First-principles data

r2SCAN meta-GGA predicts that cubic Ta2WIr (Fm-3m, No. 225) has a formation energy per atom of -0.3 eV atom⁻¹.
r2SCAN+rVV10 predicts that tetragonal WAgPtNi (I-4m2, No. 119) has a cell volume per atom of 14 A^3/atom.